Computed values

Pd3Au3Zn2 (P-62m)
functional: r²SCAN
colour CIELAB (L*): 80
colour CIELAB (a*): 0.00
colour CIELAB (b*): 2
colour CIELAB (C*): 2